{"compound": "amorphous indium zinc oxide with In:Zn = 1:3", "method": "r2SCAN", "remark": "a learned potential made the glass", "mean In–O bond length, d(In–O) [Å]": 2.179, "mean Zn–O bond length, d(Zn–O) [Å]": 2.006, "⟨CN⟩ of In": 5.42, "⟨CN⟩ of Zn": 4.13, "⟨CN⟩ of O": 3.96}
{"compound": "amorphous indium zinc oxide with In:Zn = 5:1", "method": "r2SCAN", "remark": "a learned potential made the glass", "mean In–O bond length, d(In–O) [Å]": 2.181, "mean Zn–O bond length, d(Zn–O) [Å]": 2.024, "⟨CN⟩ of In": 5.50, "⟨CN⟩ of Zn": 4.30, "⟨CN⟩ of O": 3.74}
{"compound": "amorphous In-Ga-Zn oxide (In:Ga:Zn = 1:4:1)", "method": "r2SCAN", "remark": "a learned potential made the glass", "mean In–O bond length, d(In–O) [Å]": 2.172, "mean Ga–O bond length, d(Ga–O) [Å]": 1.898, "mean Zn–O bond length, d(Zn–O) [Å]": 2.022, "⟨CN⟩ of In": 5.42, "⟨CN⟩ of Ga": 4.43, "⟨CN⟩ of Zn": 4.31}